Simulation summary

optB88-vdW on rev-vdW-DF2 geometries run on bare α-Al2O3(1-102), ordered monolayer of the phosphonic acid C8H19O3P (R-PO(OH)2 → RPO3H* + H*, R = octyl, H* on a surface anion) (remark: not checked against measurements; a small difference, which magnifies errors; at one density or more, protons moved, so the layer isn't quite the equation's product) finished: energy change per molecule added on taking the packing density from 2.74 to 4.11 per nm² (negative if energy is released) = -5.1 eV
RPBE//rev-vdW-DF2 run on reaction SiH3N(CH3)2* → N(CH3)2* + SiH3* on Si-terminated tetragonal MoSi2(112) precovered with 4.0 N(CH3)2 per nm², slab area 1.24 × 10⁻¹⁴ cm² per cell (remark: the surface itself rearranges; DFT didn't follow the whole path; the reactant is unbound in this method, so this means little) finished: activation barrier relative to the adsorbed reactant = 3.32 eV
r2SCAN-D4//ωB97X-D3(BJ) run on gas-phase ligand exchange Mo((CH3)3CN)2Cl2 + BH3 → MoH((CH3)3CN)2Cl + BH2Cl (remark: not checked against measurements) finished: 298 K reaction enthalpy = 30.5 kJ mol⁻¹
G0W0@ωB97X-D3(BJ)//ωB97X-D3(BJ) run on gaseous C2H2, name: acetylene finished: ionisation energy of occupied level 1, counted from the highest, degenerate levels grouped = 11.4 eV, ionisation energy of occupied level 2, counted from the highest, degenerate levels grouped = 17.3 eV, ionisation energy of occupied level 3, counted from the highest, degenerate levels grouped = 19.3 eV
B3LYP-D4/C-PCM run on first intermediate in the aqueous cleavage of the Si-N bond of Si(SiH3)2(NH2)-NHSiH3 (a cluster model of silicon-rich nitride) by OH⁻, 3 further explicit waters, etchant at 1 mol/L, associative path; at this point: adduct finished: Si–N distance to the leaving group = 1.779 Å, Si–O bond distance (new bond) = 1.819 Å, angle subtended at the central atom by the added group and the leaving group = 86 deg
DFT-HSE06 run on BN (space group F-43m), Si on B's site next to a vacancy of B, charge -1, spin 1/2, about Cs symmetry, nucleus: N with 4 B at 1.56 to 1.58 Å, 2.43 Å from the atom with the most spin, mean of 2 alike finished: ¹⁴N isotropic hyperfine coupling constant = 8.67 MHz, ¹⁴N anisotropic hyperfine constant b (A∥ = a + 2b) = 2.71 MHz, ¹⁴N nuclear quadrupole coupling constant = 0.14 MHz, η_EFG = 0.06, Voronoi atomic spin population ρ = 0.042 electrons, s-orbital spin population in the atom's PAW sphere = 0.004 electrons
HISS run on zincite (zinc(II) oxide), P(O), total magnetic moment 1 μB for q = +4 and 0 μB for q = +3 (remark: it has rearranged away from the named sites; one charge is never the lowest (negative U); the same atoms are lower as another defect; an unsure charge correction; such values missed their lab check) finished: vertical emission energy for radiative electron capture at charge state +4 = 0.84 eV, optical ionization energy (vertical) for electron detrapping from charge +3 = 3.35 eV, E_em^vert (h⁺ capture, initial q = +3) = 0.11 eV, vertical optical ionization energy, hole to the valence band, initial charge state +4 = 2.62 eV
LAK on r2SCAN geometries run on underdense amorphous InGaZnO4 of density 4.75 g/cm³, Ga atom (bonded to 4 O; 3.05 Å from the defect) at an O vacancy with one H 4.1 Å away (charge +1; as H on metal; the missing O was bonded to 2 Ga and 1 Zn; the metals nearest to the vacant site are Zn at 2.0 Å, Ga at 2.5 Å, Ga at 3.3 Å, In at 3.6 Å and In at 3.7 Å) (remark: such values missed their lab check; a learned potential made the glass; includes a lasting rearrangement of the glass) finished: ⁷¹Ga C_Q = -9.6 MHz
PBE0-D4//rev-vdW-DF2 run on gaseous Er2(OtBu)2(C5H5)4 in the saturated vapor over solid Er2(OtBu)2(C5H5)4, molecular crystal, space group P21/c, Z = 2 in the primitive cell (remark: the same calculation in rev-vdW-DF2 missed its lab check on differences between like compounds; melting and decomposition are ignored; this method overstates metal-organics' vapor pressures, on average over tenfold; a very soft mode may overstate the entropy and pressure) finished: mole fraction at the temperature giving a vapor pressure of 1 Torr = 0.42
transition-state theory on HSE06-D3(BJ)//r2SCAN+rVV10 with a ωB97M-V cluster correction run on hydrogen-terminated Si(001)-2×1 surface with SB steps in the rebonded configuration, reaction H* + H* → H2(g) (recombinative desorption) at the two atoms of the upper terrace's last dimer (Si-H and Ge-H), slab model with a 4.73 nm² lateral cell (remark: r2SCAN+rVV10 missed its lab check on barriers) finished: log10 k (k in s⁻¹) at 400 °C = -4.3, log10 k (k in s⁻¹) at 600 °C = -0.2, log10 k (k in s⁻¹) at 800 °C = 2.4, log10 k (k in s⁻¹) at 1000 °C = 4.2
r2SCAN on HSE06 geometries run on tetragonal strontium titanium oxide (space group I4/mcm, no. 140), Re(Ti), charge +1, spin 1, about C1 symmetry, nucleus: O with 1 Ti at 1.97 Å, 1 Re at 1.98 Å and 2 Sr at 2.72 to 2.73 Å, 1.98 Å from the atom with the most spin (remark: some of the distortion may be the host's own; in a test radical the isotropic part was over 25% off the all-electron value) finished: isotropic hyperfine parameter a for ¹⁷O = -5.01 MHz, A_dip(¹⁷O) (A∥ = A_iso + 2A_dip) = 3.36 MHz
DFT-HSE06 run on m-hafnium dioxide, S(O)-Sn(Hf) associate, charge +1, spin 1/2, on the O site with 3 Hf at a mean 2.08 Å, about C1 symmetry, nucleus: Hf with 6 O at 2.03 to 2.23 Å and 1 S at 2.82 Å, 2.82 Å from the atom with the most spin (remark: this charge is never the stable one; the isotropic part lacks core polarization) finished: ¹⁷⁷Hf principal hyperfine coupling constant (smallest in magnitude) = 2.90 MHz, ¹⁷⁷Hf principal hyperfine coupling constant (middle by magnitude) = 3.17 MHz, ¹⁷⁷Hf A-tensor eigenvalue of largest magnitude = 15.4 MHz
DFT-r2SCAN run on amorphous phase of In-Ga-Zn-O with 3:2:1 cation stoichiometry, H atom (neighbours In at 1.83 Å (which has 4 O), In at 2.11 Å (4 O), In at 2.37 Å (6 O); nearest O at 2.43 and 2.54 Å) at an O vacancy holding one H (charge -1; as H on metal; the missing O was bonded to 2 In and 1 Ga; nearest metals Ga at 1.7 Å, In at 1.8 Å, In at 2.2 Å, Ga at 3.1 Å and Ga at 3.4 Å) (remark: such values missed their lab check, which had only other elements; a learned potential made the glass; it may ionize in a larger cell; metals trap two of the electrons, and in HSE06 such forms are almost never as stable as charge +1) finished: C_Q (e²qQ/h) of ²H = 0.047 MHz, quadrupolar asymmetry = 0.25
r2SCAN on HSE06 geometries run on c-indium sesquioxide, C(O)-Ti(In) associate, charge +2, spin 1/2, on the In site with 6 O at a mean 2.19 Å, about C1 symmetry, nucleus: Ti with 5 O at 1.97 to 2.07 Å and 1 C at 1.99 Å, part of the defect, 1.99 Å from the atom with the most spin finished: Voronoi atomic spin population ρ = 0.024 electrons
HSE06-D3(BJ)//r2SCAN+rVV10 run on otherwise clean InAs(110), reaction H2(g) + Cl* → H* + HCl(g) (exchange with a surface group; the molecule's H atom bonds to the surface group's Cl atom, and the rest of the molecule stays on the surface) at a surface In atom, a neighbouring As bears H, 1.57 nm² cell (remark: not checked against measurements; a lower path may exist) finished: activation barrier relative to the adsorbed state = 1.70 eV, E_TS relative to separated reactants = 1.56 eV, E_a,rev (from adsorbed products) = 0.59 eV
DFT-r2SCAN run on amorphous phase of In-Ga-Zn-O with 2:3:1 cation stoichiometry, In atom (with a share of the trapped electrons; neighbours O at 2.16, 2.19 and 2.28 Å; nearest metal In at 2.95 Å; 2.47 Å from the defect) at interstitial H (charge -1; as a hydroxyl; nearest metals Zn at 2.4 Å, In at 2.5 Å, In at 2.5 Å, Ga at 2.7 Å and Ga at 2.7 Å) (remark: a learned potential made the glass; metals trap two of the electrons, and in HSE06 such forms are almost never as stable as charge +1) finished: excess s-electron population in the atomic sphere over that of the same atom in the absence of the defect = 0.26
r2SCAN molecular dynamics run on initially bare TiN(100), after 5.6 exchanges per nm² of N for O, one impact of a neutral 25 eV Ar atom, perpendicular incidence, aimed at a spot 0.1 Å from the uppermost Ti, trajectory missing an Ti 0.2 Å below the top by 0.10 Å and an N at the top by 1.94 Å, substrate temperature 0 K, depths below the highest host atom, negative above it (remark: one trajectory, not a mean) finished: depth of the projectile at t = 44.9 fs = -1.32 Å, depth of the projectile at t = 63.5 fs = -1.97 Å, depth of the projectile at t = 81.6 fs = -2.64 Å, depth of the projectile at t = 98.6 fs = -3.28 Å, depth of the projectile at t = 114.1 fs = -3.86 Å, depth of the projectile at t = 130.9 fs = -4.49 Å
r2SCAN+rVV10 run on pristine W(110), Si atom (bonded to C and 3 Cl) of intact adsorbed Si(nPr)Cl3, at a coverage of 0.88/nm² (remark: at best metastable, as a reacted form is lower) finished: bond distance R(Si–C) = 1.84 Å, minimum Si–Cl bond length = 2.04 Å, maximum Si–Cl bond length = 2.08 Å, height above the topmost non-hydrogen atom of the adsorbate-free surface = 3.7 Å
HSE06 on r2SCAN geometries run on amorphous In-Ga-Zn oxide (In:Ga:Zn = 2:1:3), Zn atom (bonded to 4 O; 2.39 Å from the defect) at interstitial H (charge +1; as a hydroxyl; nearest metals Zn at 2.4 Å, Zn at 2.4 Å, In at 2.5 Å, In at 2.6 Å and In at 2.7 Å) (remark: such values missed their lab check; a learned potential made the glass) finished: C_Q(⁶⁷Zn) = 17.9 MHz
RPBE on r2SCAN geometries run on platinum dialuminide (space group Fm-3m, no. 225), Zr(Pt) (remark: not checked against measurements) finished: defect formation energy of dissolved Zr, chemical potentials fixed by bulk Zr and bulk Pt = 4.21 eV
PBEsol ΔSCF on r2SCAN+rVV10 geometries run on bare Cu(111), C atom (bonded to 2 H, N and C) of intact adsorbed (3-dimethylaminopropyl)dimethylindium, coverage 1.14 per nm² (remark: its lab check passed, but had no case like this; partly dissociated, with a bond stretched by over 18%; at best metastable, as a reacted form is lower) finished: binding energy of the C 1s photoemission line (zero at the Fermi level, calibrated using one measured line) = 285.28 eV
r2SCAN with HSE06 band edges run on Zn4SeS3 (space group P-43m, no. 215), Cu(Zn), ordered alloy (remark: less sure for a partly filled d or f shell; the host's gap may be too narrow; this method missed its lab check) finished: acceptor ionization energy (0/-1) = 1.04 eV, (0/-1) defect level below the bottom of the conduction band = 2.00 eV
r2SCAN+rVV10 run on zinc blende Zn0.67Mg0.33O with S on 2.08% of the anion sites, zero stress, one Zn32Mg16O47S special quasirandom structure (SQS) finished: ECN(Zn) = 3.9, mean bond distance of Zn to its bonded neighbours = 1.975 Å, ECN(Mg) = 4.0, mean bond distance of Mg to its bonded neighbours = 1.963 Å, ECN(O) = 4.0, mean bond distance of O to its bonded neighbours = 1.969 Å
LC-ωPBE-D3(BJ)/SMD//B3LYP-D4 run on Si-C bond cleavage of the SiF3-CH2Cl cluster by the OH⁻ anion in aqueous solution (pristine or plasma-exposed low-k film model), 3 added explicit waters, c(etchant) = 1 mol/L, along the associative path (remark: this method missed its lab check; no saddle was found, so a constrained structure stands in for it; in ωB97M-V/SMD it lies below a neighboring minimum, so is no barrier from that side) finished: Gibbs free energy of the first transition state (Si-O bond formation and H transfer) relative to the separated reactants at 25 °C = 33.0 kJ mol⁻¹
ωB97M-V/C-PCM//B3LYP-D4 run on Si-N bond-breaking reaction in wet etching of silicon nitride by aqueous H3PO4 plus H3O⁺ (cluster model Si(NH2)F2-N(SiH3)2), with 3 extra water molecules treated explicitly, 1 mol L⁻¹ preassembled etchant, via an associative pathway (remark: this method missed its lab check; in ωB97M-V/SMD it lies below a neighboring minimum, so is no barrier from that side) finished: fourth transition-state free energy with respect to infinitely separated reactants (hydrogen transfer, 25 °C) = -46.9 kJ mol⁻¹
r2SCAN+rVV10 run on isolated GaN(0001) slab of 6 cation planes built from the P6_3mc wurtzite phase, 2×2 slab, positive and negative faces covered with OH⁻ and H⁺, respectively, at 2 per 35 Å² each (remark: not checked against measurements) finished: relative polar displacement (film center/bulk, along P_bulk) = 87 %, in-plane polar displacement of cations relative to anions at the film centre (magnitude) = 0.001 Å, polar shift of the cation sublattice against the anion sublattice at the slab center, toward the positive face = 0.555 Å
HSE06 on r2SCAN geometries run on amorphous Ga-Zn oxide (Ga:Zn = 5:1), Ga atom (bonded to 4 O; 3.12 Å from the defect) at an O vacancy holding one H (charge +1; as H on metal; the missing O was bonded to 3 Ga; nearest metals Ga at 1.8 Å, Ga at 2.3 Å, Ga at 3.1 Å, Zn at 3.1 Å and Ga at 3.5 Å) (remark: such values missed their lab check; a learned potential made the glass) finished: ⁷¹Ga C_Q = 36.8 MHz
rev-vdW-DF2 run on the reaction AlHF2* → AlHF* + F* on Al-terminated Ni2Al3(10-11) finished: length of the breaking Al-F bond in the transition state = 3.30 Å, ν_imag of the transition state (magnitude, slab frozen) = 60 cm^-1, net QTAIM charge on the adsorbate in the transition state = -1.59 e, E_ZPE(TS) − E_ZPE(IS) = -0.03 eV
ωB97M-V/SMD//B3LYP-D4 run on H3PO4-assisted hydrolysis of the Si–N bond in the silicon nitride cluster model SiF3-NHSiF3 in aqueous solution, 3 added explicit waters, c(etchant) = 1 mol/L, along the associative path (remark: this method missed its lab check) finished: ΔG_RC relative to isolated reactants (T = 25 °C) = 20.6 kJ mol⁻¹, ΔG of the first intermediate (adduct) vs. separated reactants at 25 °C = -2.9 kJ mol⁻¹, ΔG(separated reactants → TS2) for Si–O bond formation with transfer of H at 25 °C = 26.7 kJ mol⁻¹, Gibbs free energy change from the separated reactants to the second intermediate, an adduct, at 25 °C = 5.7 kJ mol⁻¹, ΔG‡ of TS3 (step with 2 H transfers) with respect to the separated reactants at 25 °C = 27.9 kJ mol⁻¹, ΔG(INT3, adduct) vs. separated reactants at 25 °C = -19.3 kJ mol⁻¹
PBE0-D3(BJ)/SMD//B3LYP-D4 run on neutral Si–Ge bond hydrolysis in SiF3–Ge(SiH3)3 (SiGe cluster model) in water, associative pathway in pure water, 3 extra explicit H2O (remark: this method missed its lab check) finished: ΔG_RC relative to isolated reactants (T = 25 °C) = 23.7 kJ mol⁻¹, Gibbs free energy of the first transition state (Si-O bond formation and H transfer) relative to the separated reactants at 25 °C = 56.4 kJ mol⁻¹, ΔG of the first intermediate (adduct) vs. separated reactants at 25 °C = 6.6 kJ mol⁻¹, Gibbs free energy of TS2 (Si–Ge bond cleavage) relative to the separated reactants at 25 °C = 53.7 kJ mol⁻¹, free energy of intermediate 2, with the bond cleaved and a new group on the centre, relative to the isolated reactants at 25 °C = 34.8 kJ mol⁻¹, ΔG(separated reactants → product complex) at 25 °C = -48.2 kJ mol⁻¹
DD-PBE0 on HSE06 geometries run on C-type yttrium(III) oxide, N(O)-Vac(Y) associate, charge state -3, total spin 1/2, Y site with CN = 6 (avg. Y–O 2.28 Å), point group ≈ C1 finished: sum of N atomic spin populations = 0.91 electrons, sum of O atomic spin populations = 0.07 electrons, sum of Y atomic spin populations = 0.02 electrons
transition-state theory with Eckart tunneling on ωB97M-V//ωB97X-D3(BJ) run on homogeneous gas reaction in which WH(O)2Cl and AlH3 swap ligands to yield WH2(O)2 and AlH2Cl (remark: not checked against measurements; in ωB97M-V at 300 °C it's limited by collisions, so only an upper bound; overstated, as the saddle lies below the reactants; the pair may be trapped as a complex) finished: log10 per-collision reaction probability (HPL, 100 °C) = 0.0, log10 per-collision reaction probability (HPL, 200 °C) = 0.0, log10 per-collision reaction probability (HPL, 300 °C) = 0.0, log10 per-collision reaction probability (HPL, 400 °C) = 0.0